Calculated properties

## WSi [P4/nmm]
DFT-LDA results
DOS within ~0.4 eV of E$_{F}$: 0.288 states/eV per atom

## monoclinic Zr$_{3}$GeSi [C2/m], neutral V$_{Zr}$ (next to 4 Ge and 2 Si), 30-atom supercell
DFT (r2SCAN) results
DOS within ~0.4 eV of E$_{F}$: 0.677 states/eV per atom

## monoclinic Y$_{5}$S$_{7}$ (yttrium sulfide) [C2/m]
hybrid DFT (HSE06) results
DOS within ~0.4 eV of E$_{F}$: 0.121 states/eV per atom

## rhombohedral Sr$_{3}$MgY$_{3}$S$_{8}$ (strontium magnesium yttrium sulfide) [R$\bar{3}$m], neutral C$_{i}$, 30-atom supercell
DFT (r2SCAN) results
DOS within ~0.4 eV of E$_{F}$: 0.156 states/eV per atom

## orthorhombic Ba$_{3}$Rh$_{3}$CuIr$_{2}$Sn$_{6}$ [F222]
DFT (r2SCAN) results
DOS within ~0.4 eV of E$_{F}$: 0.499 states/eV per atom
enthalpy of mixing ΔH$_{mix}$ from the I$\bar{4}$m2 end members BaRhIrSn$_{2}$ and BaRhCuSn$_{2}$: -2.343 meV atom⁻¹

## tetragonal intermetallic VPt$_{2}$Pd [P4/mmm], neutral vanadium-on-Pd antisite defect, 32-atom supercell
hybrid DFT (HSE06) results
DOS within ~0.4 eV of E$_{F}$: 0.399 states/eV per atom
spin polarization near E$_{F}$: 25.32 %
total spin magnetic moment of the cell: 16.49 μ_B
maximum spin magnetic moment on a single atom: 1.947 μ_B

## V9ZnSi17 [C2]
hybrid DFT (HSE06) results
DOS within ~0.4 eV of E$_{F}$: 0.311 states/eV per atom

## cubic intermetallic Ir$_{2}$ZnGa [Fm$\bar{3}$m], neutral Ir$_{Zn}$, 32-atom supercell
r²SCAN+SOC results
DOS within ~0.4 eV of E$_{F}$: 0.308 states/eV per atom